Computed values

| formula | system | method | remark | W 4f7/2 core-electron binding energy (CEBE) from E_F on a scale anchored to one measured line [eV] | W 4f7/2 relative binding energy (substrate line set to zero) [eV] | W 4f7/2 initial-state shift vs. the substrate line [eV] | relaxation contribution to the W 4f7/2 chemical shift with respect to the substrate peak [eV] |
|---|---|---|---|---|---|---|---|
| clean W(110) | surface W atom (bonded to H and 10 W; level with the adsorbate-free surface's top heavy atom) beside reacted B2H6 (split into BH3 (on W), BH2 (on W) and H (on W)), surface coverage 0.88 nm⁻² | r2SCAN ΔSCF on r2SCAN+rVV10 geometries | its lab check passed, but had no case like this; other products may be lower | 31.20 | -0.19 | -0.02 | -0.17 |